Computed values

InGaZnO4 (amorphous), Ga atom (bonded to 4 O; 3.16 Å from the defect) at an O vacancy (charge +2; the missing O was bonded to 1 In, 1 Ga and 1 Zn; nearest metals Ga at 2.3 Å, In at 2.5 Å, Zn at 2.7 Å, Ga at 2.7 Å and Ga at 3.2 Å)
functional: r²SCAN
remark: not checked against measurements; a learned potential made the glass; without the cell's charged background, about 0.2 eV higher per unit of positive charge; with the core hole its sign may differ
initial-state Ga 1s binding-energy shift (relative to its element's mean in the defect-free film): 0.08 eV
initial-state Ga 1s binding-energy shift (relative to the same atom without the defect): 0.14 eV